r2SCAN meta-GGA run on GdVO4 [I41/amd] finished: percent change of axes for 1 percent of volume (a) = 0.40, percent change of axes for 1 percent of volume (c) = 0.20
HSE06+SOC run on tetragonal BiAl₂Se₄ [P4/nnc], CB electrons finished: highest power factor over relaxation time (300 K) = 7.1 ×10¹⁰ W/(m K² s), highest power factor over relaxation time (600 K) = 8.1 ×10¹⁰ W/(m K² s), highest power factor over relaxation time (900 K) = 6.9 ×10¹⁰ W/(m K² s)
r²SCAN+SOC run on monoclinic CuP₃O₈ [C2/m], CB electrons finished: Seebeck coefficient at 900 K (doping 1e+18 per cm³) = -594 μV/K, Seebeck coefficient at 900 K (doping 1e+19 per cm³) = -396 μV/K, Seebeck coefficient at 900 K (doping 1e+20 per cm³) = -210 μV/K, Seebeck coefficient at 900 K (doping 1e+21 per cm³) = -91 μV/K
r2SCAN meta-GGA run on La2Ni2In [P4/mbm], Ni 2p core level, reference: NiAl, in space group 221 finished: binding energy from the Fermi level = 852.14 eV, binding energy shift = -0.66 eV, initial state part of the shift = -0.56 eV, screening part of the shift = -0.10 eV
r²SCAN+SOC run on La4As2O4S5 [P1], holes finished: Seebeck coefficient at 300 K (doping 1e+18 per cm³) = 666 μV/K, Seebeck coefficient at 300 K (doping 1e+19 per cm³) = 468 μV/K, Seebeck coefficient at 300 K (doping 1e+20 per cm³) = 268 μV/K, Seebeck coefficient at 300 K (doping 1e+21 per cm³) = 71 μV/K
r²SCAN+U run on NiCoP2O7 [C2] (remark: without LO-TO splitting) finished: top optical phonon = 1147 cm⁻¹
r²SCAN+SOC run on inverse perovskite Ba₃SiO, CB electrons (remark: The undoped crystal's own electrons and holes change the coefficient by 10 μV/K or more up to 10¹⁹ per cm³ at 600 K and up to 10¹⁹ at 900 K, and the second set's often at heavier doping and lower temperature too. Those values hang on the gap, and on giving electrons and holes the same relaxation time. r2SCAN usually makes a gap too narrow. HSE06 gives these bands a gap of 0.60 eV) finished: highest power factor over relaxation time (300 K) = 5.4 ×10¹⁰ W/(m K² s), highest power factor over relaxation time (600 K) = 17 ×10¹⁰ W/(m K² s), highest power factor over relaxation time (900 K) = 30 ×10¹⁰ W/(m K² s)
r²SCAN+SOC run on hexagonal W₃MoSe₈ [P6̄m2], CB electrons (remark: The undoped crystal's own electrons and holes change the coefficient by 10 μV/K or more up to 10¹⁸ per cm³ at 900 K, and the second set's often at heavier doping and lower temperature too. Those values hang on the gap, and on giving electrons and holes the same relaxation time. r2SCAN usually makes a gap too narrow. HSE06 gives these bands a gap of 1.31 eV) finished: Seebeck coefficient at 900 K (doping 1e+18 per cm³) = -519 μV/K, Seebeck coefficient at 900 K (doping 1e+19 per cm³) = -523 μV/K, Seebeck coefficient at 900 K (doping 1e+20 per cm³) = -330 μV/K, Seebeck coefficient at 900 K (doping 1e+21 per cm³) = -148 μV/K